Simulation summary

Compound & Symmetry & System & Method & Remark & Result \\
\hline
GaAlBN3 & Cmc21 & neutral N vacancy (site 1 of 3), 24-atom cell & PBEsol & doubtful & total magnetic moment per cell 0.141 μB; max. atomic spin moment ms 0.012 μB \\
Mo₂PtTi₃ & Cmmm & - & MS-PBEl & - & N(E) within ~0.4 eV of EF 0.819 states/eV per atom \\
La₃PSb₅Y₃ & P1 & - & TM & - & N(E) within ~0.4 eV of EF 0.185 states/eV per atom \\
GaO₆Sc₃ & R3̄ & Zn on the Ga site (site 1 of 2), 1 in every 4 substituted & r2SCAN & - & substitution energy E_sub 3.32 eV \\
Ru5Pt & P-62m & neutral Ru vacancy (next to 2 Pt and 10 Ru), 36-atom cell & r2SCAN+SOC & - & N(E) within ~0.4 eV of EF 0.920 states/eV per atom \\
HfSi₄Ti₅ & P4/m & - & r2SCAN & - & heat of formation -0.79 eV atom⁻¹ \\
Mn2Ga2Si & P-3m1 & - & CHGNet 0.3.0 (machine-learned potential) & - & average volume per atom 14.4 Å³/atom \\
ZrGe2N4 & Cc & In substituting for Zr, 25% In & r2SCAN0 & - & calculated largest energy gap near the Fermi level 2.863 eV; calculated energy gap between occupied and unoccupied states 2.863 eV; total magnetic moment per cell 1 μB; max. atomic spin moment ms 0.640 μB \\